First-principles data

## ScCuIn (P63/mmc), Y substituting for Sc, 1 in 12
hybrid DFT (HSE06) results
DOS within ~0.4 eV of EF: 0.508 states/eV per atom

## Y2Ni2Se(10-11) surface (R-3m, rhombohedral), thickness t = 13.4 Å
DFT (r2SCAN) results
DOS within ~0.2 eV of EF: 0.602 states/eV per atom
near-EF spin polarization: -6.60 %
maximum spin magnetic moment on a single atom: 0.405 Bohr magnetons

## chalcopyrite CuBS2, substitutional Na on the Cu site, 1 out of 10
N12 results
remark: doubtful: it includes the strain energy of another functional's geometry
substitutional energy: -0.37 eV

## La8SiSb5 (I-4)
TM results
DOS within ~0.4 eV of EF: 0.889 states/eV per atom

## Mg3CdZn3O7 (Cm, monoclinic), neutral Mg-site vacancy (site 3 of 3), 28-atom simulation cell
HISS results
theoretical max. energy gap near EF: 1.553 eV
theoretical ε(lowest unoccupied) − ε(highest occupied): 0.866 eV
M_tot per cell: 2 Bohr magnetons
maximum spin magnetic moment on a single atom: 0.738 Bohr magnetons

## Pd2NiAu(11-20) surface (R-3m, rhombohedral), thickness t = 8.3 Å
hybrid DFT (HSE06) results
remark: doubtful: it includes the strain energy of another functional's geometry
surface energy γ: 1.53 J/m2

## YInCu2Sn2S6 (C2)
LAK results
remark: doubtful: it includes the strain energy of another functional's geometry
enthalpy of formation: -0.87 eV per atom

## Sr2ZnSb2 (Ibam, orthorhombic), substitutional Ge on the Sb site, 1 out of 12
DFT (r2SCAN) results
lattice parameter along the a axis: 6.899 Å
b lattice parameter: 13.58 Å
c: 6.752 Å
⟨dNN⟩ (dopant site, 2-fold coordination): 2.535 Å
volume change per atom: -1.119 %

## Ag2CrGaF8 (Cmmm), (010) surface, 11.4 Å film
hybrid DFT (HSE06) results
E_vac − E_VBM: 8.12 eV

## Nb5Pt4Cu (P4/mmm)
SG4 results
remark: doubtful: it includes the strain energy of another functional's geometry
enthalpy of formation: -0.50 eV per atom

## Ta2WAl (P4/mmm, tetragonal), neutral Ta-on-W antisite defect, 32-atom simulation cell
r2SCAN+SOC results
DOS within ~0.4 eV of EF: 0.527 states/eV per atom

## Au8InSn2(100) surface (C2/m, monoclinic), thickness t = 7.4 Å
DFT (r2SCAN) results
electron work function: 4.52 eV

## Hf2TiNbN4 (R3m), (11-20) surface, 6.2 Å film
DFT (r2SCAN) results
DOS within ~0.2 eV of EF: 0.396 states/eV per atom

## BaNbRhO6(11-20) surface (P312, trigonal), thickness t = 7.9 Å
hybrid DFT (HSE06) results
CBM depth below vacuum: 5.34 eV

## Ni3AuZn2(110) surface (P4/mmm, tetragonal), thickness t = 5.9 Å
DFT (r2SCAN) results
electron work function: 4.91 eV

## TlGeF2Br (P-1), neutral Br vacancy, 30-atom cell
DFT (r2SCAN) results
M_tot per cell: 1 Bohr magnetons
maximum spin magnetic moment on a single atom: 0.118 Bohr magnetons

## SrLa2S2F4(100) surface (I4/mmm, tetragonal), thickness t = 8.0 Å
DFT (PBEsol) results
surface energy γ: 0.72 J/m2

## Nb3Ga2C(001) surface (P4_132, cubic), thickness t = 7.0 Å
DFT (PBEsol) results
electron work function: 3.93 eV

## Y4CoPd(110) surface (C2/c, monoclinic), thickness t = 12.7 Å
DFT (PBEsol) results
electron work function: 3.31 eV

## ZrNi4Cu (F-43m, cubic)
DFT (r2SCAN) results
lattice parameter along the a axis: 6.664 Å

## Cu2HfS3 (P21/m), (010) surface, 3.6 Å film
HISS results
theoretical smallest valence-to-conduction band gap at the same k-point: 2.570 eV

## ordered InAs0.8Sb0.2 (Cm, monoclinic), neutral In-site vacancy (next to 4 As), 30-atom simulation cell
DFT (r2SCAN) results
remark: doubtful: the moment doesn't fit the electron count, so bands are partly filled on this k-mesh
M_tot per cell: 0.731 Bohr magnetons
maximum spin magnetic moment on a single atom: 0.160 Bohr magnetons

## Hf3Si (Pm-3n, cubic), substitutional Ge on the Si site, x_Ge = 12.5%
DFT (r2SCAN) results
lattice parameter along the a axis: 5.378 Å
⟨dNN⟩ (dopant site, 12-fold coordination): 3.031 Å
volume change per atom: 0.393 %

## Ti2Te(001) surface (I4/mmm, tetragonal), thickness t = 13.1 Å
HISS results
electron work function: 4.19 eV

## MgSc2TaN4 (P2/m), neutral Sc vacancy (site 2 of 2), 32-atom cell, from the pure elements
r2SCAN-L results
remark: doubtful: it includes the strain energy of another functional's geometry
energy of formation: 4.89 eV

## PtPd3Bi8 (R-3), neutral Pt-on-Bi antisite (next to 1 Bi and 3 Pd), 24-atom cell
DFT (r2SCAN) results
mean radial shift ⟨Δr⟩ of the defect's first neighbours (negative if inward): -0.139 Å
displacement d_max of the most displaced host atom: 0.450 Å

## In2Al3GaAs4Sb2 (P1, triclinic)
TASK results
electron band mass: 0.11 m_0

## HfPtSi (P21/m), (010) surface, 7.8 Å film
rev-vdW-DF2 results
DOS within ~0.2 eV of EF: 0.595 states/eV per atom

## TaCo8(110) surface (I4/mmm, tetragonal), thickness t = 10.6 Å
DFT (PBEsol) results
net spin moment: 1.17 μB per atom

## Au2Al(110) surface (Fm-3m, cubic), thickness t = 8.5 Å
DFT (PBEsol) results
DOS within ~0.2 eV of EF: 0.346 states/eV per atom

## VRu2Zn (P4/mmm), Hf substituting for V, 25% Hf
DFT (r2SCAN) results
lattice parameter along the a axis: 3.050 Å
c: 5.913 Å
⟨dNN⟩ (dopant site, 8-fold coordination): 2.671 Å
volume change per atom: 3.375 %

## NiPO4 (I4_1md, tetragonal)
DFT (PBEsol) results
net spin moment: 0.17 μB per atom